Computed values

Compound & Symmetry & Case & Method & Remark & Result \\
\hline
Heusler Co2MnSi & - & Sb at infinite dilution & r²SCAN & it replaces Si; with a chemical potential of -1.51 eV for the replaced atom & heat of solution with respect to the pure elemental solute 0.35 eV \\
Pt & Fm-3m & dilute Ge solute & r²SCAN & it replaces Pt & heat of solution with respect to the pure elemental solute -0.80 eV; dissolution energy at saturation 0.49 eV; change in volume on solute incorporation -0.6 Å³ per solute atom; binding energy E_b of the most strongly bound adjacent solute–vacancy pair 0.27 eV \\
orthorhombic La-Ni-Sn compound LaNiSn & Pnma & Al at infinite dilution & r²SCAN & it replaces Sn; with a chemical potential of -0.92 eV for the replaced atom & heat of solution with respect to the pure elemental solute -0.31 eV \\
tau-Ta2Ni21B6 & - & As at infinite dilution & r²SCAN & it replaces Ta; with a chemical potential of -1.81 eV for the replaced atom & heat of solution with respect to the pure elemental solute -0.81 eV \\
hexagonal Y-Sn compound Y5Sn3 & P6_3/mcm & Ca at infinite dilution & r²SCAN & it replaces Y; with a chemical potential of -0.72 eV for the replaced atom & heat of solution with respect to the pure elemental solute -0.50 eV \\
orthorhombic titanium boride Ti3B4 & Immm & dilute Mg_Ti defect & r²SCAN & with a chemical potential of -0.26 eV for the replaced atom & heat of solution with respect to the pure elemental solute 2.43 eV \\
NaCl-type manganese mononitride & - & Si at infinite dilution & r²SCAN & it replaces Mn; with a chemical potential of -0.57 eV for the replaced atom & heat of solution with respect to the pure elemental solute -0.66 eV \\
L10 iron palladium & - & Al at infinite dilution & r²SCAN & it replaces Fe; with a chemical potential of -0.02 eV for the replaced atom & heat of solution with respect to the pure elemental solute -1.63 eV \\
full-Heusler Co2FeAl & - & Zn at infinite dilution & r²SCAN & it replaces Al; with a chemical potential of -1.12 eV for the replaced atom & heat of solution with respect to the pure elemental solute 0.32 eV \\
tetragonal Fe-Ni compound FeNi8 & I4/mmm & Mn at infinite dilution & r²SCAN & it replaces Fe; with a chemical potential of -0.54 eV for the replaced atom & heat of solution with respect to the pure elemental solute -0.75 eV \\
hexagonal zirconium lead sulfide Zr5Pb3S & P6_3/mcm & In at infinite dilution & r²SCAN & it replaces Pb; with a chemical potential of -1.05 eV for the replaced atom & heat of solution with respect to the pure elemental solute -1.20 eV \\
Ti3InN & Pm-3m & dilute Ca solute & r²SCAN & it replaces Ti; with a chemical potential of -0.16 eV for the replaced atom & heat of solution with respect to the pure elemental solute 0.92 eV \\